1. tetragonal Si₂BAs [No. 122], Sbᵢ center: the study of a defect (r2SCAN, against HSE06's band edges) ΔEf of the defect at midgap under optimal growth conditions for its formation 6.31 eV, formation energy of the interstitial with the Fermi level at midgap, referenced to the pure element 6.31 eV